First-principles data

Au8CrO32As7 in C2 was studied in r2SCAN meta-GGA (remark: the magnetic order is undecided), where its magnetization M equals 0.02 μ_B/atom.
Within r2SCAN+rVV10, the (010) surface plane of InMgCuTe3 in Cm is found to have an electron affinity at the semilocal level of 4.05 eV and a semilocal IP of 4.90 eV.
Within r2SCAN meta-GGA, RbCu2TaTe4 in Ama2 is found to have a formation enthalpy of -0.56 eV/atom.
Within r2SCAN+rVV10, Rh3Cr2 in Cmcm is found to have a bulk modulus B of 205 GPa.
MoIn20Au3Se32 in Cm was studied in r2SCAN+rVV10, where its largest local moment equals 2.65 μB, its saturation magnetic polarisation Js equals 0.00 T and its energy change from FM to the most stable non-FM ordering equals -4 meV per magnetic atom.
SrMg4Pd2 in P42/mnm was studied in r2SCAN+rVV10, where its cell volume per atom equals 21.6 Å³/atom.
Within RPBE, the (01-12) surface of BiSc3Te2 in R-3m is found to have a H adsorption energy (RPBE) of -0.66 eV.
Within r2SCAN meta-GGA, ordered PbZr0.5Ti0.5O3 in I4mm is found to have a magnetization M of 0.00 μ_B/atom.
Within r2SCAN meta-GGA, Ni7Ge in Cmmm is found to have a largest local moment of 0.64 μB, a saturation magnetic polarisation Js of 0.49 T, an absolute value of the spin polarization at EF of 54 % and an energy change from FM to the most stable non-FM ordering of 27 meV per magnetic atom.
The (31-1) surface of PdGa15Ge4Sb8Te4 in Cm was studied in r2SCAN+rVV10, where its surface energy per unit area equals 0.73 J m-2.
Sb4As2Se3 in C2/m was studied in HSE06 hybrid DFT, where its calculated smallest valence-to-conduction band separation at the same k-point equals 0.10 eV and its calculated band gap in the presence of spin-orbit coupling equals 0.00 eV.
Within r2SCAN meta-GGA, H at an interstitial site (H_i) in In2AgTb in Cmcm (remark: 4f moments left out) is found to have an interstitial hydrogen binding energy of -0.04 eV, a change in cell volume induced by one extra hydrogen atom of 4.2 Å³ and a H-induced change in net cell magnetic moment (one atom added) of 0.00 μB.